{"formula": "rhombohedral VInO3", "sg": "R3c, No. 161", "xc": "HSE06", "magnetic moment per atom [μB per atom]": 0.40}
{"formula": "rhombohedral IrCo2NiGa4", "sg": "R-3m, No. 166", "xc": "HSEsol", "magnetic moment per atom [μB per atom]": 0.32}
{"formula": "tetragonal FeCoZn", "sg": "I4mm, No. 107", "xc": "HSE06", "magnetic moment per atom [μB per atom]": 1.68}
{"formula": "monoclinic Fe5Sn", "sg": "C2/m, No. 12", "case": "(110)-oriented surface, film 14.2 angstroms in thickness", "xc": "HSE06", "magnetic moment per atom [μB per atom]": 2.40}